Computed values

Task: estimate the MACE-MPA-0 (machine-learned potential) result for a (010)-oriented CdZn3O4 surface (Cm) (8.3 Å film).
Answer: surface energy γ 0.8 J m⁻²

Task: estimate the r2SCAN result for a (11-20)-oriented YScInN3 surface (P3m1) (10.1 Å film).
Answer: surface energy γ 2.1 J m⁻²

Q: What does PBEsol give for the (100) surface of TiWNi4 (C2/m) (15.4 Å film)?
A: The surface energy γ is 2.9 J m⁻².

Task: estimate the PBE+D3(BJ) result for a (10-10)-oriented silicon carbide surface (P63/mmc) (7.5 Å film) (remark: doubtful: it includes the strain energy of another functional's geometry).
Answer: surface energy γ 3.6 J m⁻²
In the lab, SiC (phase not stated) shows a mean surface energy of 2.8 J/m² (ceramic).

Q: What does PBEsol give for a (110)-oriented copper(II) selenide surface (F-43m) (7.6 Å film)?
A: The surface energy γ is 0.5 J m⁻².

Task: estimate the r2SCAN result for a (11-20)-oriented wurtzite aluminum antimonide surface (P63mc) (6.5 Å film).
Answer: surface energy γ 0.6 J m⁻²

Task: estimate the BLYP result for a (11-20)-oriented LiNiOS surface (P3m1) (7.5 Å film).
Answer: surface energy γ 0.7 J m⁻²

Task: estimate the PET-OMat-S (machine-learned potential) result for the (110) surface of Fe3CoB2 (Fmm2) (5.3 Å film).
Answer: surface energy γ 2.7 J m⁻²